Crystal	System	Method	Remark	Binding energy at the deepest site in the host (free gas as zero, negative if bound, median across 5 cells) [eV]
HfO$_{2}$ with an amorphous structure	one triplet O2 molecule	rev-vdW-DF2 on r2SCAN+rVV10 geometries	not checked against measurements; a learned potential made the glass; the search can miss sites where the gas takes an electron or reacts; in some cells the gas is partly an ion, which semilocal DFT favours, or some of the gas's spin passes to the glass	1.12
SiOₓ (amorphous, x = 1.5, cell formula Si$_{44}$O$_{66}$)	one He atom	rev-vdW-DF2 on r2SCAN+rVV10 geometries	not checked against measurements; the glass is a bond-switching model	-0.05
SiOₓ (amorphous, x = 1.75, cell formula Si$_{40}$O$_{70}$)	one N2 molecule	PBE0-D3(BJ) on r2SCAN+rVV10 geometries	not checked against measurements; the glass is a bond-switching model	-0.30